We ran MACE-MPA-0 (machine-learned potential) on tetragonal Ag1 Al1 Pt1 Ru2 (space group No. 107) and found that its V/N is 15 A^3/atom.
We ran PBEsol on LaNbS4 (space group I-4m2) (at 3 GPa) and found that its V/N is 26 A^3/atom.